Pt in Fm-3m
functional: r2SCAN meta-GGA
density of states within about 0.4 eV of the Fermi level: 1.367 states/eV per atom

AgTaO3 in R-3c
functional: DFT-LDA
theoretical widest gap near the Fermi level: 1.719 eV
theoretical gap between filled and empty levels: 1.719 eV

ZrTiNbN3 in No. 44
functional: PET-OMAD-S (machine-learned potential)
shear modulus (Hill average): 133.4 GPa
Young's modulus (Hill average): 342.2 GPa

1T-tin(IV) selenide, sheet, 1 layer thick
functional: PET-OMat-S+D3(BJ) (machine-learned potential)
cleavage energy: 0.36 J/m2

Si2CGe in No. 8, neutral vacant silicon site (site 1 of 6), 36 atoms per supercell
functional: DFT (PBEsol)
largest shift of a host atom: 1.005 Å

Hf3ZrMoWN6 in No. 146
functional: r2SCAN+SOC
density of states within about 0.4 eV of the Fermi level: 0.389 states/eV per atom

Ga3AsSb2 in No. 36, (110) face, t_film = 4.1 Å
functional: DFT (PBEsol)
surface energy: 0.45 J/m2

Co3Si2 in No. 187, (11-20) face, t_film = 3.8 Å
functional: DFT-LDA
theoretical band gap: 0.00 eV